Simulation summary

A selenium-on-carbon substitution in 4H-SiC (P6_3mc) (4H polytype, charge +1, spin 1/2, on the hexagonal site of C, about Cs symmetry, nucleus: C with 4 Si at 1.87 to 1.89 Å, 3.17 Å from the atom with the most spin) was studied in PBEsol on HSE06 geometries, where its net spin on the atom (in its Voronoi cell) equals 0.020 electrons.
Within PBEsol on HSE06 geometries, F on O's site next to F on O's site in α-quartz GeO2 (P3121) (charge +1, spin 1/2, about C1 symmetry, nucleus: F with 1 Ge at 1.79 Å, part of the defect, 2.18 Å from the atom with the most spin) (remark: this charge is never the stable one) is found to have a net spin on the atom (in its Voronoi cell) of 0.105 electrons.
A pair made of a calcium-on-aluminum substitution and a carbon-on-nitrogen substitution in AlN (charge +1, spin 1/2, about Cs symmetry, nucleus: Al with 4 N at 1.85 to 1.91 Å, 1.91 Å from the atom with the most spin, mean of 2 alike) was studied in DD-PBE0 on HSE06 geometries (remark: this charge is never the stable one), where its net spin on the atom (in its Voronoi cell) equals -0.005 electrons.
Within HSE06, a pair made of chromium at an interstitial site and substitutional gold in Si (charge +1, spin 1, about C3v symmetry, nucleus: Si with 3 Si at 2.35 to 2.40 Å, 1 Au at 2.49 Å and 1 Cr at 2.72 Å, 2.72 Å from the atom with the most spin, mean of 3 alike) (remark: may be spin-contaminated) is found to have a net spin on the atom (in its Voronoi cell) of -0.199 electrons, a net s spin on the atom (in its PAW sphere) of -0.015 electrons, a net p spin on the atom (in its PAW sphere) of -0.082 electrons and a net d spin on the atom (in its PAW sphere) of -0.002 electrons.